Within TPSS, trigonal AuInSeTe in P3m1 (2 GPa) is found to have a calculated band gap of 0.00 eV. Within r²SCAN, tetragonal BaTiO3 (barium metatitanate) in I4/m (+2% biaxial strain parallel to (001), zero out-of-plane strain) is found to have a calculated band gap of 2.82 eV. Experiment gives unstrained BaTiO3 (P4mm) a band gap of 3.05 eV (approximate value). monoclinic Si3CO8 in C2 (under biaxial strain of -0.75% in the (001) plane) was studied in PBE0@PBE, where its calculated band gap equals 8.70 eV. monoclinic Rb4AgFeF8 in C2/m (-1% uniaxial strain parallel to [010]) was studied in GGA-PBEsol (remark: not the ground state), where its calculated band gap equals 0.00 eV.